Simulation summary

According to hybrid DFT (HSE06), monoclinic FeMn$_{5}$Ni$_{6}$ in C2/m (remark: doubtful: it includes the strain energy of another functional's geometry) has a formation enthalpy of 0.17 eV per atom.
At the rev-vdW-DF2 level, trigonal F$_{4}$FeMn$_{3}$Se$_{4}$ in P3m1 shows a formation enthalpy of -1.12 eV per atom.